| Compound | Symmetry | Case | Functional | Remark | Result |
|---|---|---|---|---|---|
| Fe5Nb4Sc | P4/mmm | - | PBEsol+DMFT | - | highest long-lived on-site d-electron moment in the paramagnetic (PM) phase 0.972 Bohr magnetons; maximum short-time (τ = 0) d-shell moment 1.912 Bohr magnetons; quasiparticle mass renormalisation 2.086 |
| Ga2TiTa5C2 | Amm2 | - | PBEsol+DMFT | - | highest long-lived on-site d-electron moment in the paramagnetic (PM) phase 0.093 Bohr magnetons; maximum short-time (τ = 0) d-shell moment 1.563 Bohr magnetons; quasiparticle mass renormalisation 1.029 |
| MnTeS2 | R-3m | -1% biaxial strain in the (0001) plane | PBEsol+DMFT | - | highest long-lived on-site d-electron moment in the paramagnetic (PM) phase 2.200 Bohr magnetons; maximum short-time (τ = 0) d-shell moment 2.660 Bohr magnetons |
| SrPbHfNbO6 | P4/nmm | on the lattice of BaPbHfNbO6 | PBEsol+DMFT | - | highest long-lived on-site d-electron moment in the paramagnetic (PM) phase 0.420 Bohr magnetons; maximum short-time (τ = 0) d-shell moment 1.482 Bohr magnetons; quasiparticle mass renormalisation 1.402 |
| Cr2N | Pbcn | - | PBEsol+DMFT | - | highest long-lived on-site d-electron moment in the paramagnetic (PM) phase 0.473 Bohr magnetons; maximum short-time (τ = 0) d-shell moment 2.048 Bohr magnetons; quasiparticle mass renormalisation 1.538 |
| Zn6NiMn | I4/mmm | at 6 GPa | PBEsol+DMFT | - | highest long-lived on-site d-electron moment in the paramagnetic (PM) phase 1.839 Bohr magnetons; maximum short-time (τ = 0) d-shell moment 2.526 Bohr magnetons; quasiparticle mass renormalisation 2.761 |
| GaMn3 | P63/mmc | at 4 GPa | PBEsol+DMFT | not the ground state | highest long-lived on-site d-electron moment in the paramagnetic (PM) phase 1.367 Bohr magnetons; maximum short-time (τ = 0) d-shell moment 2.357 Bohr magnetons; quasiparticle mass renormalisation 3.074 |
| PtMoHf2 | P4/mmm | - | PBEsol+DMFT | - | highest long-lived on-site d-electron moment in the paramagnetic (PM) phase 0.147 Bohr magnetons; maximum short-time (τ = 0) d-shell moment 1.708 Bohr magnetons; quasiparticle mass renormalisation 1.072 |
| Fe3CoMn2 | C2/m | +1.6% biaxial strain in the (001) plane, other dimensions held | PBEsol+DMFT | - | highest long-lived on-site d-electron moment in the paramagnetic (PM) phase 1.148 Bohr magnetons; maximum short-time (τ = 0) d-shell moment 2.373 Bohr magnetons; quasiparticle mass renormalisation 2.220 |
| CrP | Cmcm | - | PBEsol+DMFT | - | highest long-lived on-site d-electron moment in the paramagnetic (PM) phase 0.345 Bohr magnetons; maximum short-time (τ = 0) d-shell moment 1.909 Bohr magnetons; quasiparticle mass renormalisation 1.337 |
| Fe7Co2Al3 | Immm | Immm order with 67% unlike pairs | PBEsol+DMFT | - | highest long-lived on-site d-electron moment in the paramagnetic (PM) phase 2.137 Bohr magnetons; maximum short-time (τ = 0) d-shell moment 2.498 Bohr magnetons |
| InVHf2 | P4/mmm | -0.5% biaxial strain in the (001) plane | PBEsol+DMFT | - | highest long-lived on-site d-electron moment in the paramagnetic (PM) phase 0.876 Bohr magnetons; maximum short-time (τ = 0) d-shell moment 2.015 Bohr magnetons; quasiparticle mass renormalisation 1.572 |
| Lu2NiS4 | Fd-3m | - | PBEsol+DMFT | not the ground state | highest long-lived on-site d-electron moment in the paramagnetic (PM) phase 1.056 Bohr magnetons; maximum short-time (τ = 0) d-shell moment 1.319 Bohr magnetons; quasiparticle mass renormalisation 2.640 |
| MnRbSb | P4/nmm | on the lattice of RbMnBi | PBEsol+DMFT | - | highest long-lived on-site d-electron moment in the paramagnetic (PM) phase 4.735 Bohr magnetons; maximum short-time (τ = 0) d-shell moment 4.764 Bohr magnetons |
| CuBaO6I | P-31c | - | PBEsol+DMFT | - | highest long-lived on-site d-electron moment in the paramagnetic (PM) phase 1.617 Bohr magnetons; maximum short-time (τ = 0) d-shell moment 1.701 Bohr magnetons |
| WNbCr2N4 | P3m1 | - | PBEsol+DMFT | - | highest long-lived on-site d-electron moment in the paramagnetic (PM) phase 0.576 Bohr magnetons; maximum short-time (τ = 0) d-shell moment 2.024 Bohr magnetons; quasiparticle mass renormalisation 1.337 |
| Ni3Pd3Co4 | P3m1 | - | PBEsol+DMFT | - | highest long-lived on-site d-electron moment in the paramagnetic (PM) phase 1.508 Bohr magnetons; maximum short-time (τ = 0) d-shell moment 1.858 Bohr magnetons; quasiparticle mass renormalisation 3.163 |
| Ir6CrRu | P4/mmm | - | PBEsol+DMFT | not the ground state | highest long-lived on-site d-electron moment in the paramagnetic (PM) phase 0.945 Bohr magnetons; maximum short-time (τ = 0) d-shell moment 2.236 Bohr magnetons; quasiparticle mass renormalisation 1.327 |
| AlCr2ScO6 | R3 | -0.8% uniaxial strain along [0001] | PBEsol+DMFT | - | highest long-lived on-site d-electron moment in the paramagnetic (PM) phase 2.912 Bohr magnetons; maximum short-time (τ = 0) d-shell moment 3.056 Bohr magnetons |
| Ga2NiS4 | C2/m | -4.5% biaxial strain in the (001) plane | PBEsol+DMFT | - | highest long-lived on-site d-electron moment in the paramagnetic (PM) phase 0.990 Bohr magnetons; maximum short-time (τ = 0) d-shell moment 1.295 Bohr magnetons |
| MgPtNiIn | F-43m | - | PBEsol+DMFT | - | highest long-lived on-site d-electron moment in the paramagnetic (PM) phase 0.143 Bohr magnetons; maximum short-time (τ = 0) d-shell moment 0.926 Bohr magnetons; quasiparticle mass renormalisation 1.311 |
| PbRhF6 | R-3m | - | PBEsol+DMFT | - | highest long-lived on-site d-electron moment in the paramagnetic (PM) phase 0.924 Bohr magnetons; maximum short-time (τ = 0) d-shell moment 1.355 Bohr magnetons |
| Nb3S | Pm-3n | - | PBEsol+DMFT | - | highest long-lived on-site d-electron moment in the paramagnetic (PM) phase 0.045 Bohr magnetons; maximum short-time (τ = 0) d-shell moment 1.714 Bohr magnetons; quasiparticle mass renormalisation 1.082 |
| InV2O6 | C2/m | - | PBEsol+DMFT | - | highest long-lived on-site d-electron moment in the paramagnetic (PM) phase 0.417 Bohr magnetons; maximum short-time (τ = 0) d-shell moment 1.492 Bohr magnetons; quasiparticle mass renormalisation 1.665 |
| Co3Ba2P3 | Immm | - | PBEsol+DMFT | - | highest long-lived on-site d-electron moment in the paramagnetic (PM) phase 1.188 Bohr magnetons; maximum short-time (τ = 0) d-shell moment 1.580 Bohr magnetons; quasiparticle mass renormalisation 3.607 |
| Sn3MoS5Se3 | Cm | - | PBEsol+DMFT | - | highest long-lived on-site d-electron moment in the paramagnetic (PM) phase 1.085 Bohr magnetons; maximum short-time (τ = 0) d-shell moment 2.034 Bohr magnetons; quasiparticle mass renormalisation 1.643 |
| HfMnAuRh | F-43m | on the lattice of HfMnIrRh | PBEsol+DMFT | - | highest long-lived on-site d-electron moment in the paramagnetic (PM) phase 3.744 Bohr magnetons; maximum short-time (τ = 0) d-shell moment 3.857 Bohr magnetons |
| V3Se4 | P-1 | - | PBEsol+DMFT | - | highest long-lived on-site d-electron moment in the paramagnetic (PM) phase 2.145 Bohr magnetons; maximum short-time (τ = 0) d-shell moment 2.574 Bohr magnetons |
| WNb2TaS8 | P-6m2 | - | PBEsol+DMFT | - | highest long-lived on-site d-electron moment in the paramagnetic (PM) phase 0.245 Bohr magnetons; maximum short-time (τ = 0) d-shell moment 1.690 Bohr magnetons; quasiparticle mass renormalisation 1.106 |
| Ni3GeSe4 | Pmm2 | - | PBEsol+DMFT | - | highest long-lived on-site d-electron moment in the paramagnetic (PM) phase 0.285 Bohr magnetons; maximum short-time (τ = 0) d-shell moment 1.067 Bohr magnetons; quasiparticle mass renormalisation 1.789 |
| PdK4P2 | R-3m | - | PBEsol+DMFT | - | highest long-lived on-site d-electron moment in the paramagnetic (PM) phase 0.060 Bohr magnetons; maximum short-time (τ = 0) d-shell moment 0.606 Bohr magnetons; quasiparticle mass renormalisation 1.010 |
| Ti2Si3C5 | I-4m2 | on the lattice of Hf2Si3C5 | PBEsol+DMFT | - | highest long-lived on-site d-electron moment in the paramagnetic (PM) phase 0.060 Bohr magnetons; maximum short-time (τ = 0) d-shell moment 1.453 Bohr magnetons |